| Formula | System | Method | Remark | Molecular E_ads, negative for exothermic adsorption [eV] |
|---|---|---|---|---|
| amorphous SiO2 with 4.1 OH/nm² | H2 adsorbed on a full inhibitor layer of ethanol (bound by EtOH + OH* → C2H5O* + H2O; 3.4 per nm²), 1.45 nm² cell | HSE06-D3(BJ)//r2SCAN+rVV10 | r2SCAN+rVV10 missed its lab check on layers' densities and losses; one patch of a glass that a learned potential made; the slab has a lower form | -0.12 |
| clean W(110) surface | (1-ethyl-1,4-cyclohexadiene)(ethylbenzene)ruthenium adsorbed, 1.13 nm² cell | RPBE//r2SCAN+rVV10 | not checked against measurements; crowded by its periodic images; the adsorbed molecule has a nearly broken bond | -1.22 |